Relaxed structures from a DFT study of Cd on Si's site at the Lomer edge dislocation in Si (Fd-3m)

They can include metastable forms and reference structures, such as a clean host or a free molecule. Learned potentials proposed many of the starting structures, and made any amorphous part.

The defect in the dipole's cell (CdSi559), relaxed in r2SCAN:
560
Lattice="19.118 -19.3038 -1.9265 19.1181 19.3038 1.9234 0 0 15.3992" pbc="T T T"
Si 19.2 -17.247 -0.002
Si 21.215 -15.864 -0.002
Si 17.39 -15.841 -0.002
Si 15.896 -11.674 -0.001
Si 19.629 -11.734 -0.003
Si 23.469 -11.727 -0.003
Si 12.122 -11.562 -0.002
Si 25.448 -10.363 -0.003
Si 14.046 -10.296 -0.002
Si 17.786 -10.311 -0.002
Si 21.552 -10.338 -0.003
Si 8.273 -6.476 0
Si 12.113 -6.476 -0.001
Si 15.828 -6.305 -0.002
Si 19.542 -6.169 -0.004
Si 23.408 -6.147 -0.004
Si 27.365 -6.029 -0.004
Si 31.287 -6.043 -0.003
Si 10.193 -5.241 -0.001
Si 6.49 -5.026 0
Si 13.896 -5.024 -0.001
Si 17.58 -4.805 -0.003
Si 21.413 -4.773 -0.005
Si 25.306 -4.724 -0.005
Si 33.345 -4.74 -0.002
Si 29.337 -4.578 -0.003
Si 8.999 -1.246 -0.001
Si 11.38 -1.247 0
Si 5.411 -0.766 0
Si 14.962 -0.764 -0.002
Si 1.544 -0.709 0
Si 18.819 -0.693 -0.004
Si 26.879 -0.717 -0.003
Si 35.912 -0.667 -0.003
Si 22.59 -0.631 -0.02
Si 31.974 -0.55 -0.002
Si 18.851 -18.592 1.924
Si 17.58 -14.483 1.922
Si 21.395 -14.493 1.922
Si 19.531 -13.103 1.922
Si 23.395 -13.131 1.922
Si 15.83 -12.985 1.925
Si 10.188 -9.022 1.921
Si 14.048 -9.01 1.922
Si 17.788 -8.972 1.921
Si 21.555 -8.944 1.92
Si 25.451 -8.926 1.92
Si 29.315 -8.925 1.922
Si 8.26 -7.752 1.924
Si 12.121 -7.753 1.923
Si 15.893 -7.62 1.922
Si 23.473 -7.556 1.919
Si 19.634 -7.546 1.917
Si 27.381 -7.478 1.921
Si 10.193 -3.995 1.925
Si 6.583 -3.725 1.925
Si 13.802 -3.724 1.924
Si 17.389 -3.449 1.921
Si 21.235 -3.378 1.903
Si 25.206 -3.318 1.915
Si 33.476 -3.343 1.924
Si 8.504 -2.48 1.924
Si 11.88 -2.479 1.925
Si 4.987 -2.1 1.925
Si 15.396 -2.095 1.923
Si 19.195 -2.03 1.92
Si 35.578 -2.021 1.923
Si 23.106 -1.942 1.906
Si 31.586 -1.9 1.927
Si 7.935 1.896 1.924
Si 12.438 1.896 1.925
Si 3.937 2.023 1.925
Si 16.431 2.028 1.927
Si 20.28 2.081 1.941
Si 34.521 2.101 1.921
Si 27.614 2.433 1.903
Si 31.01 2.492 1.931
Si 10.186 3.113 1.924
Si 6.041 3.345 1.924
Si 14.329 3.347 1.925
Si 18.266 3.449 1.928
Si 25.658 3.64 1.915
Si 32.931 3.732 1.928
Si 29.288 3.973 1.92
Si 8.256 7.487 1.923
Si 12.128 7.485 1.924
Si 16.034 7.571 1.925
Si 19.872 7.566 1.924
Si 23.61 7.611 1.923
Si 27.369 7.726 1.918
Si 10.193 8.929 1.923
Si 14.057 8.934 1.924
Si 17.951 8.959 1.923
Si 21.724 8.978 1.924
Si 25.453 9 1.923
Si 29.302 8.997 1.92
Si 23.681 12.99 1.923
Si 16.115 13.136 1.924
Si 19.979 13.106 1.924
Si 18.117 14.496 1.924
Si 21.93 14.485 1.924
Si 29.366 -3.154 1.957
Si 27.17 -1.95 1.953
Si 23.972 2.084 2.025
Si 22.082 3.5 1.967
Si 19.2 -17.247 3.848
Si 21.216 -15.864 3.847
Si 17.391 -15.839 3.848
Si 15.898 -11.672 3.849
Si 19.63 -11.734 3.846
Si 23.469 -11.727 3.846
Si 12.123 -11.562 3.846
Si 25.448 -10.362 3.845
Si 14.047 -10.295 3.847
Si 17.787 -10.309 3.846
Si 21.552 -10.338 3.845
Si 8.273 -6.478 3.85
Si 12.11 -6.48 3.849
Si 15.826 -6.307 3.847
Si 19.541 -6.168 3.834
Si 23.403 -6.152 3.842
Si 27.359 -6.033 3.847
Si 10.192 -5.241 3.849
Si 6.491 -5.027 3.85
Si 13.894 -5.027 3.849
Si 17.578 -4.807 3.845
Si 21.412 -4.773 3.834
Si 25.296 -4.727 3.84
Si 33.344 -4.741 3.849
Si 9 -1.246 3.849
Si 11.381 -1.247 3.85
Si 5.41 -0.766 3.85
Si 14.969 -0.764 3.849
Si 1.542 -0.709 3.85
Si 35.908 -0.666 3.847
Si 26.681 -0.55 3.838
Si 31.97 -0.544 3.849
Si 7.543 0.544 3.849
Si 12.834 0.546 3.849
Si 3.604 0.669 3.85
Si 16.774 0.673 3.849
Si 20.652 0.72 3.849
Si 34.101 0.768 3.848
Si 28.13 1.242 3.848
Si 30.512 1.245 3.848
Si 10.188 4.574 3.849
Si 6.167 4.744 3.849
Si 25.602 4.987 3.83
Si 29.304 5.227 3.842
Si 8.228 6.039 3.848
Si 12.149 6.038 3.849
Si 23.682 6.295 3.846
Si 27.379 6.454 3.845
Si 31.226 6.465 3.844
Si 17.954 10.349 3.849
Si 21.724 10.315 3.848
Si 25.455 10.287 3.847
Si 14.061 10.367 3.849
Si 16.039 11.735 3.849
Si 19.881 11.739 3.849
Si 23.613 11.677 3.848
Si 22.12 15.842 3.849
Si 18.298 15.867 3.849
Si 20.313 17.25 3.848
Si 31.294 -6.056 3.859
Si 29.345 -4.604 3.864
Si 18.842 -0.699 3.852
Si 22.724 -0.648 3.862
Si 24.533 0.791 3.897
Si 14.209 4.743 3.851
Si 18.098 4.817 3.854
Si 21.89 4.848 3.875
Si 33.022 5.031 3.851
Si 16.099 6.172 3.851
Si 19.951 6.22 3.864
Si 12.138 11.816 3.85
Si 18.851 -18.591 5.773
Si 17.581 -14.482 5.773
Si 21.395 -14.492 5.772
Si 19.532 -13.101 5.772
Si 23.395 -13.13 5.771
Si 15.83 -12.986 5.774
Si 10.187 -9.025 5.777
Si 14.047 -9.012 5.773
Si 17.79 -8.969 5.767
Si 21.553 -8.945 5.769
Si 25.449 -8.928 5.771
Si 29.313 -8.925 5.772
Si 8.261 -7.752 5.776
Si 12.119 -7.755 5.776
Si 15.891 -7.621 5.772
Si 23.471 -7.559 5.768
Si 19.635 -7.543 5.763
Si 27.377 -7.48 5.771
Si 10.191 -3.995 5.774
Si 6.582 -3.725 5.775
Si 13.8 -3.726 5.774
Si 17.385 -3.455 5.772
Si 21.214 -3.427 5.771
Si 25.169 -3.337 5.769
Si 33.468 -3.342 5.773
Si 29.323 -3.117 5.771
Si 8.503 -2.48 5.774
Si 11.879 -2.48 5.774
Si 4.986 -2.1 5.775
Si 15.395 -2.099 5.773
Si 19.194 -2.049 5.772
Si 23.059 -2.019 5.772
Si 35.573 -2.02 5.772
Si 27.067 -1.894 5.768
Si 31.574 -1.894 5.773
Si 7.936 1.896 5.774
Si 12.442 1.896 5.774
Si 3.937 2.023 5.774
Si 16.443 2.024 5.774
Si 20.302 2.059 5.776
Si 24.099 2.095 5.808
Si 34.523 2.102 5.772
Si 27.623 2.473 5.772
Si 31.004 2.48 5.773
Si 10.188 3.112 5.774
Si 6.042 3.345 5.773
Si 14.336 3.344 5.774
Si 18.284 3.44 5.773
Si 22.112 3.465 5.779
Si 25.699 3.716 5.775
Si 32.926 3.726 5.773
Si 29.311 3.99 5.773
Si 8.255 7.487 5.773
Si 12.127 7.485 5.774
Si 16.032 7.573 5.776
Si 19.864 7.58 5.783
Si 23.614 7.614 5.771
Si 27.373 7.735 5.77
Si 10.193 8.929 5.774
Si 14.055 8.934 5.775
Si 17.945 8.968 5.78
Si 21.725 8.979 5.773
Si 25.455 9.005 5.774
Si 29.306 9.002 5.771
Si 23.682 12.99 5.773
Si 16.115 13.138 5.774
Si 19.98 13.106 5.774
Si 18.117 14.496 5.774
Si 21.931 14.485 5.774
Si 19.2 -17.247 7.698
Si 21.216 -15.863 7.697
Si 17.391 -15.838 7.697
Si 15.901 -11.668 7.696
Si 19.629 -11.733 7.697
Si 23.468 -11.727 7.696
Si 12.123 -11.562 7.703
Si 25.447 -10.363 7.696
Si 14.047 -10.294 7.7
Si 17.791 -10.303 7.696
Si 21.551 -10.337 7.696
Si 8.271 -6.477 7.701
Si 12.109 -6.479 7.7
Si 15.823 -6.309 7.698
Si 19.53 -6.187 7.696
Si 23.399 -6.16 7.695
Si 27.354 -6.032 7.696
Si 31.28 -6.039 7.697
Si 10.191 -5.241 7.7
Si 6.49 -5.026 7.7
Si 13.893 -5.027 7.699
Si 17.575 -4.813 7.696
Si 21.395 -4.803 7.694
Si 25.293 -4.735 7.695
Si 33.34 -4.739 7.698
Si 29.32 -4.574 7.697
Si 9 -1.246 7.699
Si 11.382 -1.247 7.699
Si 5.41 -0.766 7.699
Si 14.971 -0.765 7.697
Si 1.541 -0.709 7.7
Si 18.845 -0.706 7.696
Si 22.726 -0.662 7.693
Si 35.906 -0.666 7.697
Si 26.675 -0.549 7.697
Si 31.965 -0.543 7.697
Si 7.543 0.544 7.699
Si 12.836 0.545 7.698
Si 3.604 0.669 7.699
Si 16.778 0.669 7.697
Si 20.657 0.712 7.695
Si 24.54 0.762 7.7
Si 34.099 0.768 7.697
Si 28.126 1.244 7.698
Si 30.509 1.247 7.699
Si 10.189 4.574 7.698
Si 6.167 4.744 7.698
Si 14.212 4.742 7.698
Si 18.106 4.81 7.697
Si 21.919 4.822 7.699
Si 25.609 5.018 7.702
Si 33.02 5.028 7.698
Si 29.313 5.235 7.699
Si 8.228 6.039 7.698
Si 12.151 6.037 7.698
Si 16.105 6.167 7.698
Si 19.968 6.202 7.699
Si 23.681 6.305 7.7
Si 27.391 6.467 7.701
Si 31.233 6.471 7.698
Si 21.728 10.315 7.7
Si 25.456 10.288 7.7
Si 14.062 10.364 7.703
Si 17.949 10.358 7.7
Si 16.035 11.74 7.7
Si 19.882 11.738 7.699
Si 23.614 11.678 7.699
Si 12.141 11.81 7.706
Si 22.118 15.842 7.699
Si 18.294 15.867 7.699
Si 20.31 17.25 7.698
Si 18.851 -18.591 9.623
Si 17.58 -14.482 9.623
Si 21.394 -14.492 9.622
Si 19.531 -13.102 9.622
Si 23.394 -13.13 9.622
Si 15.832 -12.982 9.62
Si 10.188 -9.022 9.629
Si 14.049 -9.01 9.625
Si 17.788 -8.971 9.626
Si 21.553 -8.946 9.623
Si 25.45 -8.928 9.621
Si 29.314 -8.926 9.62
Si 8.26 -7.752 9.626
Si 12.12 -7.753 9.626
Si 15.893 -7.62 9.624
Si 23.471 -7.56 9.622
Si 19.634 -7.546 9.627
Si 27.377 -7.481 9.621
Si 10.191 -3.995 9.624
Si 6.582 -3.724 9.624
Si 13.801 -3.724 9.623
Si 17.384 -3.456 9.621
Si 21.213 -3.429 9.617
Si 25.169 -3.338 9.62
Si 33.467 -3.341 9.622
Si 29.323 -3.118 9.622
Si 8.503 -2.479 9.624
Si 11.88 -2.48 9.624
Si 4.986 -2.1 9.625
Si 15.395 -2.098 9.622
Si 19.194 -2.049 9.62
Si 23.058 -2.021 9.612
Si 35.573 -2.02 9.622
Si 27.067 -1.895 9.625
Si 31.573 -1.894 9.622
Si 7.936 1.896 9.623
Si 12.442 1.896 9.623
Si 3.937 2.023 9.624
Si 16.443 2.024 9.621
Si 20.301 2.059 9.616
Si 24.098 2.094 9.592
Si 34.523 2.102 9.621
Si 27.623 2.472 9.625
Si 31.004 2.479 9.624
Si 10.188 3.112 9.623
Si 6.042 3.345 9.623
Si 14.336 3.344 9.623
Si 18.283 3.44 9.621
Si 22.112 3.464 9.619
Si 25.699 3.714 9.629
Si 32.926 3.726 9.622
Si 29.311 3.99 9.624
Si 8.254 7.487 9.623
Si 12.127 7.484 9.622
Si 16.035 7.569 9.621
Si 19.865 7.578 9.615
Si 23.615 7.612 9.629
Si 27.371 7.73 9.633
Si 10.191 8.928 9.623
Si 14.059 8.928 9.622
Si 17.946 8.966 9.619
Si 21.726 8.978 9.625
Si 25.455 9.003 9.626
Si 29.305 8.999 9.629
Si 23.681 12.99 9.624
Si 16.112 13.139 9.625
Si 19.978 13.106 9.624
Si 18.115 14.496 9.624
Si 21.929 14.485 9.624
Si 19.199 -17.247 11.548
Si 21.215 -15.864 11.547
Si 17.389 -15.84 11.548
Si 15.897 -11.674 11.549
Si 19.629 -11.734 11.548
Si 23.469 -11.727 11.547
Si 25.448 -10.363 11.547
Si 14.046 -10.295 11.55
Si 17.786 -10.31 11.549
Si 21.552 -10.338 11.548
Si 12.112 -6.476 11.55
Si 15.827 -6.306 11.549
Si 23.403 -6.154 11.548
Si 31.294 -6.057 11.535
Si 27.36 -6.034 11.545
Si 10.192 -5.241 11.549
Si 6.49 -5.026 11.549
Si 13.896 -5.025 11.549
Si 17.578 -4.807 11.549
Si 25.296 -4.729 11.549
Si 33.345 -4.742 11.545
Si 29.345 -4.605 11.529
Si 9 -1.246 11.548
Si 11.381 -1.246 11.549
Si 5.41 -0.766 11.549
Si 14.969 -0.763 11.546
Si 1.542 -0.709 11.549
Si 18.84 -0.7 11.541
Si 22.721 -0.652 11.522
Si 35.908 -0.666 11.546
Si 31.97 -0.543 11.546
Si 7.543 0.545 11.548
Si 12.834 0.546 11.548
Si 3.604 0.669 11.549
Si 16.773 0.673 11.546
Si 20.65 0.719 11.542
Si 24.532 0.783 11.502
Si 34.101 0.768 11.546
Si 28.13 1.24 11.548
Si 30.511 1.245 11.55
Si 10.188 4.574 11.548
Si 6.167 4.744 11.548
Si 14.209 4.743 11.546
Si 18.097 4.816 11.542
Si 21.889 4.846 11.523
Si 33.023 5.033 11.543
Si 8.227 6.039 11.548
Si 12.149 6.037 11.547
Si 16.1 6.17 11.546
Si 19.951 6.219 11.535
Si 17.955 10.348 11.549
Si 21.725 10.315 11.55
Si 14.063 10.362 11.544
Si 16.039 11.734 11.548
Si 19.881 11.738 11.549
Si 23.613 11.677 11.549
Si 12.142 11.808 11.541
Si 22.118 15.842 11.549
Si 18.294 15.867 11.549
Si 20.31 17.251 11.548
Si 12.122 -11.562 11.551
Si 8.272 -6.476 11.55
Si 19.539 -6.172 11.555
Si 21.41 -4.779 11.552
Si 26.683 -0.553 11.556
Si 25.597 4.976 11.579
Si 29.304 5.226 11.556
Si 23.683 6.292 11.555
Si 27.375 6.447 11.56
Si 31.226 6.465 11.551
Si 25.455 10.287 11.551
Si 29.366 -3.155 13.437
Si 27.169 -1.951 13.441
Si 23.961 2.07 13.373
Si 22.078 3.498 13.433
Si 18.854 -18.592 13.473
Si 17.579 -14.483 13.472
Si 21.394 -14.493 13.472
Si 19.531 -13.103 13.472
Si 23.394 -13.131 13.472
Si 15.827 -12.988 13.473
Si 10.189 -9.021 13.475
Si 14.049 -9.01 13.474
Si 17.789 -8.972 13.474
Si 21.555 -8.945 13.472
Si 25.451 -8.926 13.472
Si 29.315 -8.925 13.471
Si 8.26 -7.753 13.475
Si 12.121 -7.753 13.474
Si 15.893 -7.62 13.474
Si 23.473 -7.556 13.473
Si 19.634 -7.546 13.475
Si 27.381 -7.479 13.471
Si 10.193 -3.994 13.474
Si 6.582 -3.724 13.474
Si 13.803 -3.723 13.473
Si 17.388 -3.449 13.472
Si 21.231 -3.386 13.481
Si 25.205 -3.321 13.473
Si 33.477 -3.344 13.471
Si 8.504 -2.48 13.473
Si 11.881 -2.479 13.474
Si 4.987 -2.1 13.474
Si 15.396 -2.094 13.472
Si 19.195 -2.032 13.472
Si 23.1 -1.956 13.471
Si 35.578 -2.021 13.471
Si 31.586 -1.901 13.467
Si 7.935 1.896 13.473
Si 12.437 1.896 13.472
Si 3.937 2.023 13.474
Si 16.429 2.028 13.469
Si 20.275 2.08 13.45
Si 34.521 2.101 13.472
Si 27.616 2.43 13.496
Si 31.01 2.492 13.467
Si 10.186 3.113 13.473
Si 6.041 3.345 13.473
Si 14.328 3.347 13.472
Si 18.264 3.45 13.468
Si 25.654 3.627 13.5
Si 32.931 3.733 13.466
Si 29.288 3.972 13.478
Si 8.255 7.487 13.473
Si 12.128 7.484 13.473
Si 16.033 7.571 13.473
Si 19.872 7.566 13.474
Si 23.61 7.611 13.476
Si 27.369 7.725 13.482
Si 10.193 8.929 13.473
Si 14.056 8.933 13.472
Si 17.951 8.959 13.474
Si 21.723 8.978 13.474
Si 25.453 9 13.475
Si 29.302 8.997 13.476
Si 23.681 12.99 13.473
Si 16.116 13.136 13.473
Si 19.979 13.106 13.473
Si 18.117 14.496 13.473
Si 21.93 14.485 13.473
Si 7.544 0.544 15.398
Si 12.83 0.547 15.398
Si 3.605 0.669 15.399
Si 16.76 0.681 15.397
Cd 24.798 0.738 15.409
Si 20.609 0.765 15.394
Si 34.103 0.763 15.396
Si 28.183 1.18 15.399
Si 30.552 1.265 15.398
Si 10.188 4.574 15.398
Si 6.167 4.744 15.398
Si 14.21 4.743 15.398
Si 18.1 4.814 15.398
Si 21.916 4.811 15.399
Si 25.582 4.967 15.403
Si 33.018 5.027 15.397
Si 29.303 5.225 15.398
Si 8.228 6.039 15.398
Si 12.15 6.038 15.398
Si 16.101 6.171 15.398
Si 19.97 6.196 15.398
Si 23.677 6.293 15.399
Si 27.366 6.434 15.399
Si 31.224 6.463 15.397
Si 17.954 10.349 15.398
Si 21.724 10.315 15.398
Si 25.455 10.287 15.399
Si 14.061 10.366 15.398
Si 16.039 11.735 15.398
Si 19.881 11.738 15.398
Si 23.613 11.677 15.398
Si 12.139 11.815 15.397
Si 22.12 15.842 15.398
Si 18.298 15.867 15.398
Si 20.312 17.25 15.398
